Simulation summary

formula	symmetry	system	theory	optical dielectric constant ε∞ with the gap opened to match HSE06	total (electronic + ionic) dielectric constant with the gap shifted to that of HSE06
monoclinic InGaO₃	-	-	PBEsol, with the gap widened to HSE06's	3.7	10.3
Al₂SnTe	I4̄2d	carriers: holes	PBEsol, with the gap widened to HSE06's	12.4	14.4